First-principles data

When an O vacancy decorated with NH near the interface of amorphous HfO₂ on amorphous In₂O₃ (distance from interface 1 into the amorphous In₂O₃: 1.3 Å) is calculated with HISS (remark: one site in one model; the glass itself may hold the carrier; the passivant doesn't stay bonded at the defect; the defect moves or rebonds away from this site; includes a wider rearrangement of the stack; an unsure charge correction; its depth differs with its charge; the same calculation in HSE06 missed its lab check), the thermodynamic transition level ε(+6/+5) relative to the valence band maximum of amorphous In₂O₃ is 2.12 eV.